Computed values

formula	space group	case	theory	remark	result
BaCd2Sb	P4mm	-	AM05	-	V/N 31.7 Å3/atom
Ga2InNaS4	I4/m	-	HISS	-	calculated Eg 2.21 eV
CdCs2F6Na	Fm-3m	pressure: 4 GPa	optPBE-vdW	-	lowest optical phonon frequency at Γ (imaginary shown as negative) 78.38 cm⁻¹
D022 tantalum trialuminide	I4/mmm	+2% biaxial strain parallel to (001)	EAM (force field)	without LO-TO splitting	highest phonon wavenumber at q = 0 (without LO–TO splitting) 273 cm⁻¹
HfO6Sr2Zr	Pm	-	DFT-LDA	doubtful	mh* (harmonic average over directions) 3.154 mₑ
AlSb	Pa-3	-	r2SCAN meta-GGA	-	highest Γ-point phonon frequency of the simulation cell 308.4 cm⁻¹
Ta3Ir5	Amm2	-	MACE-MPA-0 (machine-learned potential)	-	lowest optical phonon frequency at Γ (imaginary shown as negative) 66.80 cm⁻¹
Co2CrTa2V	C2/m	-	optB88-vdW	doubtful: it includes the strain energy of another functional's geometry	ΔEf -0.20 eV/atom